## MgF2(110), ligand transfer F* + SiHCl(CH3)2 → H* + SiFCl(CH3)2, which hands H to a top Mg atom (originally bonded to 5 F), 1.58 nm² cell
r2SCAN+rVV10 results
remark: the ligand ends on another atom
H-Mg distance in the product between the atoms that were meant to bond: 3.52 Å